DFT (r2SCAN) predicts that the orthorhombic YAgS₂ (100) surface [Pnma] (S-terminated, with Ag beneath) has a calculated electronic band gap of the surface of 2.57 eV. DFT (r2SCAN) gives the monoclinic magnesium dimolybdate (100) surface [P2₁/c] (O-terminated, with O and Mo beneath) a calculated electronic band gap of the surface of 3.67 eV. DFT (r2SCAN) predicts that the (10-10) surface of La3BeVS7 [P63] (ending in La over S, S and BeS) has a calculated electronic band gap of the surface of 0.19 eV. DFT (r2SCAN) gives the (112) surface of YZr2F11 [Ibam] (ending in half a plane of F over F) a calculated electronic band gap of the surface of 5.15 eV. DFT (r2SCAN) gives the tetragonal BaSr₂GaO₄F (112) surface [I4/mcm] (terminated by a half layer of Ga₂F₂, with O beneath) a calculated electronic band gap of the surface of 3.49 eV. DFT (r2SCAN) gives the (011) surface of Y2Si4CN6 [P21/c] (ending in Y (out of YN) over N (out of YN) and SiC) a calculated electronic band gap of the surface of 1.78 eV. DFT (r2SCAN) predicts that the orthorhombic Sn₇GeO₁₆ (010) surface [Immm] (terminated by 4 O, with Sn₇GeO₈ beneath) has a calculated electronic band gap of the surface of 1.33 eV. r2SCAN+U predicts that the (010) surface of SrMnO3 [C2221] (ending in half a plane of Sr2O2 over 2 O) has a calculated electronic band gap of the surface of 2.06 eV. DFT (r2SCAN) predicts that the monoclinic Ga₄NbO₈ (101̄) surface [C2/m] (O-terminated, with Ga, O and Ga beneath) has a calculated electronic band gap of the surface of 0.16 eV. r2SCAN+U+rVV10 predicts that the hexagonal RbVBr₃ (101̄0) surface [P6₃cm] (terminated by a half layer of Br, with RbVBr beneath) has a calculated electronic band gap of the surface of 2.70 eV. r2SCAN+U gives the (001) surface of CaV4O9 [P4/n] (ending in Ca over 4 O and 4 V) a calculated electronic band gap of the surface of 1.92 eV. DFT (r2SCAN) gives the α-La₂W₂O₉ (010) surface (terminated by 2 O, with La beneath) a calculated electronic band gap of the surface of 3.01 eV.